Simulation summary

Task: estimate the PBEsol result for orthorhombic PtAgCuAl (Pmmm, no. 47) (at 9 gigapascals).
Answer: volume 13.5 Å³ per atom

Task: estimate the SevenNet-0 (machine-learned potential) result for trigonal BaSnCO (P3m1, no. 156).
Answer: volume 20.3 Å³ per atom